DFT results

PBEsol+DMFT predicts that C40 VSi2 [P6_422, No. 181] has a largest screened d-shell local moment in the paramagnetic phase of 0.218 Bohr magnetons, a maximum instantaneous local moment of a d shell of 1.831 Bohr magnetons and a quasiparticle mass enhancement of 1.216.

PBEsol+DMFT predicts that CrB3 [R-3m, No. 166] has a largest screened d-shell local moment in the paramagnetic phase of 0.051 Bohr magnetons, a maximum instantaneous local moment of a d shell of 1.849 Bohr magnetons and a quasiparticle mass enhancement of 1.160.

PBEsol+DMFT predicts that MnCo7 [I4/mmm, No. 139] has a largest screened d-shell local moment in the paramagnetic phase of 2.961 Bohr magnetons and a maximum instantaneous local moment of a d shell of 3.286 Bohr magnetons.

PBEsol+DMFT predicts that MnFe3Co3 [Fmm2, No. 42] (uniaxial strain ε = +2.4% along [010]) has a largest screened d-shell local moment in the paramagnetic phase of 3.038 Bohr magnetons and a maximum instantaneous local moment of a d shell of 3.348 Bohr magnetons.

PBEsol+DMFT predicts that TiMnFe4 [F-43m, No. 216] has a largest screened d-shell local moment in the paramagnetic phase of 3.305 Bohr magnetons and a maximum instantaneous local moment of a d shell of 3.527 Bohr magnetons.

PBEsol+DMFT gives Rb2FeF5 [P4/mmm, No. 123] (uniaxial strain ε = -3% along [001]) a largest screened d-shell local moment in the paramagnetic phase of 4.790 Bohr magnetons and a maximum instantaneous local moment of a d shell of 4.809 Bohr magnetons.

PBEsol+DMFT gives RuIrO4 [Cmmm, No. 65] (uniaxial strain ε = +2% along [010]) a largest screened d-shell local moment in the paramagnetic phase of 0.405 Bohr magnetons, a maximum instantaneous local moment of a d shell of 1.525 Bohr magnetons and a quasiparticle mass enhancement of 1.296.

PBEsol+DMFT gives HfZr3Co4Fe4In4 [P-43m, No. 215] a largest screened d-shell local moment in the paramagnetic phase of 0.441 Bohr magnetons, a maximum instantaneous local moment of a d shell of 1.775 Bohr magnetons and a quasiparticle mass enhancement of 1.749.

PBEsol+DMFT gives Co4Pt3 [I4/mmm] a largest screened d-shell local moment in the paramagnetic phase of 1.254 Bohr magnetons, a maximum instantaneous local moment of a d shell of 1.785 Bohr magnetons and a quasiparticle mass enhancement of 3.066.

PBEsol+DMFT gives Sc2MnCdC [P4/mmm] (on the lattice of Sc2MnAuC) a largest screened d-shell local moment in the paramagnetic phase of 1.063 Bohr magnetons, a maximum instantaneous local moment of a d shell of 2.163 Bohr magnetons and a quasiparticle mass enhancement of 1.722.

PBEsol+DMFT gives Ti2ZrMoSe8 [P2/m] a largest screened d-shell local moment in the paramagnetic phase of 0.897 Bohr magnetons, a maximum instantaneous local moment of a d shell of 2.027 Bohr magnetons and a quasiparticle mass enhancement of 1.611.

PBEsol+DMFT gives Ti3Ag3Au [Cmmm] a largest screened d-shell local moment in the paramagnetic phase of 0.580 Bohr magnetons, a maximum instantaneous local moment of a d shell of 1.763 Bohr magnetons and a quasiparticle mass enhancement of 1.505.

PBEsol+DMFT predicts that MoIr2Co [Ama2, No. 40] ([100] axis strained by +3%, remaining dimensions unchanged) has a largest screened d-shell local moment in the paramagnetic phase of 0.433 Bohr magnetons, a maximum instantaneous local moment of a d shell of 1.775 Bohr magnetons and a quasiparticle mass enhancement of 1.436.

PBEsol+DMFT predicts that LaNiGeN [P4/nmm] has a largest screened d-shell local moment in the paramagnetic phase of 0.083 Bohr magnetons, a maximum instantaneous local moment of a d shell of 0.989 Bohr magnetons and a quasiparticle mass enhancement of 1.208.

PBEsol+DMFT gives MnFeCoNi [I-4m2, No. 119] (at 6 GPa) a largest screened d-shell local moment in the paramagnetic phase of 1.766 Bohr magnetons, a maximum instantaneous local moment of a d shell of 2.592 Bohr magnetons and a quasiparticle mass enhancement of 2.831.

PBEsol+DMFT predicts that Mn2CoPt2Ni3 [Amm2, No. 38] has a largest screened d-shell local moment in the paramagnetic phase of 3.691 Bohr magnetons and a maximum instantaneous local moment of a d shell of 3.831 Bohr magnetons.

PBEsol+DMFT predicts that cubic MgTi2O4 has a largest screened d-shell local moment in the paramagnetic phase of 0.400 Bohr magnetons, a maximum instantaneous local moment of a d shell of 1.347 Bohr magnetons and a quasiparticle mass enhancement of 1.739.

PBEsol+DMFT gives CoIn2 [Fm-3m, No. 225] a largest screened d-shell local moment in the paramagnetic phase of 0.316 Bohr magnetons, a maximum instantaneous local moment of a d shell of 1.404 Bohr magnetons and a quasiparticle mass enhancement of 1.524.

PBEsol+DMFT gives TaTi2S2Se4 [Cm, No. 8] a largest screened d-shell local moment in the paramagnetic phase of 0.121 Bohr magnetons, a maximum instantaneous local moment of a d shell of 1.498 Bohr magnetons and a quasiparticle mass enhancement of 1.111.

PBEsol+DMFT gives RuCo2NiAl2 [P3m1, No. 156] a largest screened d-shell local moment in the paramagnetic phase of 0.338 Bohr magnetons, a maximum instantaneous local moment of a d shell of 1.433 Bohr magnetons and a quasiparticle mass enhancement of 1.607.

PBEsol+DMFT predicts that Mg3Rh4Ga [P4/mmm] has a largest screened d-shell local moment in the paramagnetic phase of 0.053 Bohr magnetons, a maximum instantaneous local moment of a d shell of 1.102 Bohr magnetons and a quasiparticle mass enhancement of 1.123.

PBEsol+DMFT predicts that rutile VO2 has a largest screened d-shell local moment in the paramagnetic phase of 0.657 Bohr magnetons, a maximum instantaneous local moment of a d shell of 1.574 Bohr magnetons and a quasiparticle mass enhancement of 2.038.

PBEsol+DMFT predicts that NbC [P-6m2, No. 187] has a largest screened d-shell local moment in the paramagnetic phase of 0.071 Bohr magnetons, a maximum instantaneous local moment of a d shell of 1.660 Bohr magnetons and a quasiparticle mass enhancement of 1.082.

PBEsol+DMFT predicts that Rh2CoPtAl4 [R-3m, No. 166] ((0001) biaxial strain, ε = +1%) has a largest screened d-shell local moment in the paramagnetic phase of 0.613 Bohr magnetons, a maximum instantaneous local moment of a d shell of 1.418 Bohr magnetons and a quasiparticle mass enhancement of 1.654.

PBEsol+DMFT predicts that Nb8Co4SnSb3 [Cm, No. 8] ((100) biaxial strain, ε = -3.6%) has a largest screened d-shell local moment in the paramagnetic phase of 0.249 Bohr magnetons, a maximum instantaneous local moment of a d shell of 1.753 Bohr magnetons and a quasiparticle mass enhancement of 1.266.

PBEsol+DMFT predicts that RuCo8 [I4/mmm] has a largest screened d-shell local moment in the paramagnetic phase of 0.701 Bohr magnetons, a maximum instantaneous local moment of a d shell of 1.622 Bohr magnetons and a quasiparticle mass enhancement of 2.143.

PBEsol+DMFT gives Ni3Fe [P6_3/mmc, No. 194] a largest screened d-shell local moment in the paramagnetic phase of 2.520 Bohr magnetons and a maximum instantaneous local moment of a d shell of 2.750 Bohr magnetons.

PBEsol+DMFT predicts that FeCoZn [P6_3/mmc, No. 194] (keeping the FeCoSi lattice) has a largest screened d-shell local moment in the paramagnetic phase of 2.114 Bohr magnetons and a maximum instantaneous local moment of a d shell of 2.454 Bohr magnetons.

PBEsol+DMFT gives 1T''-VTe2 [C2/m, No. 12] a largest screened d-shell local moment in the paramagnetic phase of 0.876 Bohr magnetons, a maximum instantaneous local moment of a d shell of 2.109 Bohr magnetons and a quasiparticle mass enhancement of 1.638.

PBEsol+DMFT predicts that Mn4GaIn [Cmmm] has a largest screened d-shell local moment in the paramagnetic phase of 0.714 Bohr magnetons, a maximum instantaneous local moment of a d shell of 2.150 Bohr magnetons and a quasiparticle mass enhancement of 1.861.

PBEsol+DMFT gives an isolated sheet of NbSe2Cl2 (uniaxial strain ε_yy = -2%, y in-plane and ⊥ shortest lattice vector) a largest screened d-shell local moment in the paramagnetic phase of 0.067 Bohr magnetons and a maximum instantaneous local moment of a d shell of 1.578 Bohr magnetons.

PBEsol+DMFT predicts that NbPd2 [Immm, No. 71] ([100] axis strained by +3%, remaining dimensions unchanged) has a largest screened d-shell local moment in the paramagnetic phase of 0.147 Bohr magnetons, a maximum instantaneous local moment of a d shell of 1.777 Bohr magnetons and a quasiparticle mass enhancement of 1.131.